First-principles data

According to HISS, the F dopant at the O site of amorphous In-Zn-O with cation ratio In:Zn = 1:3 (remark: a learned potential made the glass; not checked against measurements; the sites that gave a value needn't be typical; some of the neutral vacancies are shallow in r2SCAN, and may ionise in a larger cell) has a standard deviation over sites of the Fermi level, counted upwards from the conduction band minimum, at which the ion takes two electrons and parts into a neutral O vacancy and a distant ion (charge +1) of 0.22 eV.
At the DD-PBE0 level, F on O's site in amorphous In-Zn oxide (In:Zn = 1:2) (remark: a learned potential made the glass; not checked against measurements; some of the neutral vacancies are shallow in r2SCAN, and may ionise in a larger cell) shows a standard deviation over sites of the Fermi level, counted upwards from the conduction band minimum, at which the ion takes two electrons and parts into a neutral O vacancy and a distant ion (charge +1) of 0.24 eV.